First-principles data

cleavage of the Zr–O bond by H2SO4 in water for the Zr(OH)3-OZr(OH)3 cluster model of ZrO2, 3 extra explicit H2O, [preassociated etchant] = 1 M, via initial coordination of the entering group to the metal
functional: ωB97M-V/SMD//B3LYP-D4
remark: this method missed its lab check; includes the metal's uptake of water; the metal may hold too few waters; forms with a further bridge, which can be much lower, were left out
electronic energy of the third intermediate relative to the separated reactants (with the bond whole and a new group other than water on the metal): -211.9 kJ/mol
electronic energy of the fourth transition state relative to the separated reactants (Zr-O breaks): -188.3 kJ/mol

aqueous H2O2 oxidation of the Si-H bond of SiH(NH2)2-H, a model cluster for H-rich nitride or polysilazane, 3 additional explicit water molecules, 1 M etchant, stepwise oxidation
functional: ωB97M-V/SMD//B3LYP-D4
remark: this method missed its lab check
electronic energy of the third intermediate relative to the separated reactants (adduct): -54.0 kJ/mol
electronic energy of the fourth transition state relative to the separated reactants (3 H transfers): -32.0 kJ/mol
electronic energy of the fourth intermediate relative to the separated reactants (adduct): -107.4 kJ/mol
electronic energy of the product complex relative to the separated reactants: -533.6 kJ/mol

acid hydrolysis of the Si–O bond in the SiO2 cluster model SiF3-OSiH3 by aqueous H3O⁺, 6 additional explicit water molecules, 1 M etchant, associative mechanism
functional: ωB97M-V/SMD//B3LYP-D4
remark: this method missed its lab check; probably too high, as the hydronium must stay beside the bond
electronic energy of the third intermediate relative to the separated reactants (adduct): -23.4 kJ/mol
electronic energy of the product complex relative to the separated reactants: -37.9 kJ/mol